Simulation summary

Compound	Symmetry	System	Theory	Remark	E_surf [J m⁻²]
(100)-oriented SrCu2SiS4 surface	I-42m, no. 121	d_slab = 15.3 Å	DFT (LDA)	doubtful: it includes the strain energy of another functional's geometry	0.7
titanium chromium carbide (Ti2Cr2C3)	C2/m, no. 12	(110) surface, d_slab = 11.3 Å	CHGNet 0.3.0 (machine-learned potential)	-	2.2
Ta2WMoC4	P3m1	(11-20) surface, 4.4 Å film	SG4	doubtful: it includes the strain energy of another functional's geometry	3.5
(110)-oriented Ti4CO surface	I41md, no. 109	d_slab = 9.9 Å	r2SCAN+D3(BJ)	doubtful: it includes the strain energy of another functional's geometry	3.3